First-principles data

A surface O atom (bonded to H and 2 Hf; 0.1 Å above the adsorbate-free surface's top heavy atom) beside reacted SiMe3(OH) (split into C3H9OSi (on Hf) and H (on O)) on bare monoclinic HfO2(-111) (coverage 0.76 per nm²) was studied in r²SCAN on r²SCAN+rVV10 geometries (remark: other products may be lower), where its Bader charge of O (ground state) equals -1.28 e and its Bader charge of O (with the core hole, counting its charge) equals -0.83 e.
The strontium-germanium pair (Sr_Zr–Ge_Zr) in monoclinic zirconium(IV) oxide in #14 (charge -2) was studied in r2SCAN, where its Bader charge of O (one atom 3.1 Å from the defect's centre) equals -1.35 e, its Bader charge of O (one atom 3.2 Å from the defect's centre) equals -1.35 e, its Bader charge of O (mean over 2 atoms 3.3 Å from the defect's centre) equals -1.29 e, its Bader charge of O (mean over 2 atoms 3.4 Å from the defect's centre) equals -1.32 e, its Bader charge of O (one atom 3.8 Å from the defect's centre) equals -1.34 e and its Bader charge of O (one atom 4.0 Å from the defect's centre) equals -1.36 e.